First-principles data

ordered In0.5Ga0.25Al0.25As [R3m, #160], uniaxial [0001] strain of -1.5% | DFT (LDA) | average transverse strain 0.373 %